Crystal & Space group & System & Method & Remark & Result \\
\hline
phosphorus tetroxide (P4O8) & C2/c, No. 15 & (001) slab & r²SCAN+rVV10 & - & surface energy 0.17 J/m^2 \\
Be2GeSiP4 & I-4 & (123) surface & r2SCAN & may be polar & surface energy 1.34 J/m^2 \\
MgGa2SnAs4 & I-42m, No. 121 & - & r²SCAN+rVV10 & - & magnetic moment 0.00 Bohr magnetons per atom \\
Sc4Hf3O12 & P-1, No. 2 & Pd at the Sc position (Pd_{Sc}) & r²SCAN, against HSE06's band edges & - & donor energy level below the bottom of the conduction band 4.24 eV; acceptor level above the VBM 2.61 eV \\
Bi24CuSb7Te48 & Cm, No. 8 & - & r²SCAN+rVV10 & - & volumetric mass density 7.04 g/cc; formation energy with respect to competing phases 57 meV atom⁻¹; cohesive energy Ec 2.74 eV/atom; DOS at the Fermi level 0.17 per eV per atom \\
Ag2GaAlTe4 & I-4 & (110) surface & RPBE & relaxed again to a volume 9% larger than its try's & RPBE-calculated hydrogen adsorption energy ΔE_H* 0.30 eV \\
LiLa3MnO7 (112) surface & P21/m, No. 11 & - & r²SCAN+U & - & surface energy 1.20 J/m^2 \\
W5N6 & P63/mcm, No. 193 & - & r²SCAN+rVV10 & - & volumetric mass density 14.50 g/cc; formation energy with respect to competing phases -3 meV atom⁻¹; cohesive energy Ec 7.01 eV/atom; DOS at the Fermi level 0.07 per eV per atom \\
Cd4ZnTe5 (132) surface & I-4, No. 82 & against: Si & r²SCAN+rVV10 & - & semilocal ionization energy 5.50 eV; electron affinity χ from a semilocal functional 4.22 eV \\
Ba2Fe2Ge2N & C2/m & neutral N vacancy & r2SCAN & - & vacancy-induced change in total magnetic moment 0.00 μ_B \\
Ni6SnSi (112) surface & P4/mmm, No. 123 & - & RPBE & - & ΔE_ads(CO) at the RPBE level -1.74 eV \\
Bi3InS6 & R3m, No. 160 & - & HSE06 with spin-orbit coupling & - & calculated electronic band gap 0.81 eV \\
In2Ta2NbS6 & P-62m, No. 189 & - & r²SCAN+rVV10 & - & volumetric mass density 6.33 g/cc; formation energy with respect to competing phases 18 meV atom⁻¹; cohesive energy Ec 5.38 eV/atom; DOS at the Fermi level 0.25 per eV per atom \\
BeIn2Se4 & I-4 & (100) surface & r²SCAN+rVV10 & - & surface energy 0.62 J/m^2 \\
CaSnSe2 & R-3m, No. 166 & - & r2SCAN & - & formation energy from the elements -1.32 eV/atom \\
perovskite yttrium manganite & - & - & r2SCAN & - & formation energy of a surface O vacancy 4.49 eV \\
Ca5Ir19P12 & P-62m & - & r2SCAN & - & magnetic moment 0.00 Bohr magnetons per atom \\
ZrTaC2 & I41/amd, No. 141 & - & r²SCAN+rVV10 & - & volumetric mass density 10.32 g/cc; formation energy with respect to competing phases 31 meV atom⁻¹; cohesive energy Ec 8.33 eV/atom; DOS at the Fermi level 0.28 per eV per atom \\
KBa & R-3m & - & r2SCAN & - & volumetric mass density 2.01 g/cc; cohesive energy Ec 1.42 eV/atom; DOS at the Fermi level 0.90 per eV per atom \\
Li8CrO6 & P63cm, No. 185 & - & r²SCANh & - & formation energy from the elements -2.10 eV/atom \\
C40 niobium disilicide & - & He interstitial (He_{i}) & r2SCAN & - & He–host binding energy for a single guest atom -4.72 eV; relaxation volume of one He interstitial 8.2 Å^3; change in total magnetic moment of the cell on adding one He atom 0.00 μ_B \\
Rb2Hg3Te4 & Pbcn, No. 60 & - & r²SCAN+rVV10 & - & atomic volume 35.6 Å^3/atom \\
Ta2Cr2C3 & C2/m, No. 12 & - & PBEsol & - & elastic shear modulus 172 GPa; Young's modulus E 426 GPa \\
Mn4Co8Ga3Ge & R-3m, No. 166 & - & r2SCAN & - & volumetric mass density 8.83 g/cc; formation energy with respect to competing phases 1 meV atom⁻¹; cohesive energy Ec 4.18 eV/atom; DOS at the Fermi level 0.53 per eV per atom \\
clinopyroxene LiGe2VO6 & - & - & r²SCAN+U & - & formation energy from the elements -2.16 eV/atom \\
ZnIn2SnO6 & R3, No. 146 & - & r²SCAN+rVV10 & - & energy change ΔE on sulphurisation with H2S -0.94 eV per H₂S \\
Ba2Ni2Si (0001) surface & R-3m, No. 166 & - & RPBE & - & RPBE-calculated hydrogen adsorption energy ΔE_H* -0.55 eV \\
kesterite-type CZTSe & - & - & the study of doping limits (r²SCAN, against HSE06's band edges) & - & n-type doping limit below the conduction band minimum 0.17 eV; p-type pinning energy relative to the VBM 0.12 eV; doping limit (lesser of n-type and p-type) 0.12 eV \\
Zr3Al2 & P42/mnm & - & r2SCAN & - & atomic volume 20.5 Å^3/atom \\
4H-SiC & P63mc & Pt on Si's site & r²SCAN, against HSE06's band edges & - & donor energy level below the bottom of the conduction band 1.80 eV; acceptor level above the VBM 1.86 eV; deepest defect energy level (above the VBM or below the CBM, whichever is closer) 1.34 eV \\
Ga2TeS2 & I41md, No. 109 & - & DD-r²SCANH with spin-orbit coupling & - & calculated electronic band gap 3.29 eV \\
Y2Ni21B6 & Fm-3m, No. 225 & without spin polarization & r2SCAN & - & atomic volume 10.2 Å^3/atom \\